Calculated properties

r²SCAN gives Au2 Mg7 Sn1 (space group R-3m, No. 166) a ΔEf of -0.25 eV atom⁻¹.

Meep, on r²SCAN gives Au2 Lu1 Pt1 (space group Pmmn, No. 59) a wire-grid ER (365 nm) of 28.5 dB and a WGP transmittance T at λ = 365 nm of 66 %.